{"compound": "IrIn₂", "space_group": "Fm-3m", "method": "DFT-LDA", "bulk modulus K [GPa]": 132}
{"compound": "HfZrRuSi₂", "space_group": "C2/m", "method": "MACE-MPA-0 (machine-learned potential)", "bulk modulus K [GPa]": 161}
{"compound": "LiFeHf₂O₆", "space_group": "R3", "method": "MACE-MPA-0 (machine-learned potential)", "bulk modulus K [GPa]": 125}
{"compound": "SrIr₄Ga₂Ge₄", "space_group": "I-42m", "method": "SevenNet-0 (machine-learned potential)", "bulk modulus K [GPa]": 139}
{"compound": "In2Al2Te5S", "space_group": "Cm", "method": "rVV10", "bulk modulus K [GPa]": 27}
{"compound": "BaCuSn", "space_group": "C2/m", "method": "GGA-PBEsol", "bulk modulus K [GPa]": 32}
{"compound": "W₂PtAl₃", "space_group": "R-3m", "method": "GGA-PBEsol", "bulk modulus K [GPa]": 208}
{"compound": "Ca₃Mg₂In₃", "space_group": "Immm", "method": "GGA-PBEsol", "bulk modulus K [GPa]": 36}
{"compound": "Ta3TiRu4Ni4Pt4", "space_group": "Immm", "method": "MACE-MPA-0 (machine-learned potential)", "bulk modulus K [GPa]": 262}
{"compound": "YHI₂", "space_group": "R3m", "method": "rVV10", "bulk modulus K [GPa]": 29}
{"compound": "RbMgBi", "space_group": "P4/nmm", "method": "GGA-PBEsol", "bulk modulus K [GPa]": 20}
{"compound": "VMo₃B₄", "space_group": "Pm", "method": "SevenNet-0 (machine-learned potential)", "bulk modulus K [GPa]": 295}
{"compound": "PtAl₂In₂Ga", "space_group": "P-4m2", "method": "GGA-PBEsol", "bulk modulus K [GPa]": 80}
{"compound": "Mn₄Fe₄Co", "space_group": "I4/mmm", "method": "MEAM (force field)", "bulk modulus K [GPa]": 161}
{"compound": "Ti₈Ir₂Ga", "space_group": "C2/m", "method": "MACE-MPA-0 (machine-learned potential)", "bulk modulus K [GPa]": 139}
{"compound": "KSnF₃", "space_group": "R-3", "method": "SevenNet-0 (machine-learned potential)", "bulk modulus K [GPa]": 14}